Compound	System	Method	Remark	IR intensity per cell from the dynamic dipole normal to the surface [km/mol]
Si(100)-(2×1), with one H on each dimer atom	band of the rock of CH3 bonded to N (the highest in wavenumber of 3 such; 2 modes per cell) at the reacting site after the step Si-H* + HfCp(NMe2)3 → Si-Hf(C5H5)(NMe2)2* + HNMe2, 1.2 nm² cell	rev-vdW-DF2	not checked against measurements; the product may have lower forms	4.0